DFT results

With r²SCAN, we obtain for GdRh5H3 (P-6m2, no. 187) a magnetization M of 0.00 Bohr magnetons per atom.
With r2SCAN+U, we obtain for NaMnFeF7 (Imma, no. 74) a magnetization M of 0.10 Bohr magnetons per atom.
With r²SCAN, we obtain for Li4BeO3 (Cccm, no. 66) a magnetization M of 0.00 Bohr magnetons per atom.
With r²SCAN, we obtain for YTaN2 (P63/mmc, no. 194) a magnetization M of 0.00 Bohr magnetons per atom.
Calculations on Mn8FeGe (P4/n, no. 85) with r²SCAN yield a magnetization M of 0.00 Bohr magnetons per atom.
With r²SCAN, we obtain for K2BeF4 (Fd-3m) a magnetization M of 0.00 Bohr magnetons per atom.
With r²SCAN, we obtain for W2Be2Si (I4/mmm, no. 139) a magnetization M of 0.00 Bohr magnetons per atom.
With r2SCAN+rVV10, we obtain for Cs2SiBr6 (Fm-3m, no. 225) a magnetization M of 0.00 Bohr magnetons per atom.
Calculations on TlCo2Se2 (I4/mmm, no. 139) with GGA-PBEsol (remark: the magnetic order is undecided) yield a magnetization M of 0.00 Bohr magnetons per atom.
With GGA-PBE, we obtain for PbSnF4 (P3121, no. 152) a magnetization M of 0.00 Bohr magnetons per atom.
With GGA-PBE, we obtain for CeCo2B2N (I4/mmm, no. 139) a magnetization M of 0.07 Bohr magnetons per atom.
Calculations on Cs3NaPb4 (Cmcm, no. 63) with r²SCAN yield a magnetization M of 0.00 Bohr magnetons per atom.